- NiSi (MnP-type), (111) twin boundary, As on Si site, one segregated atom for every 1.14 nm² of boundary: RPBE (remark: not checked against measurements) E_seg at the most stable segregation site, relative to a substitutional site in bulk NiSi (negative if bound) -0.25 eV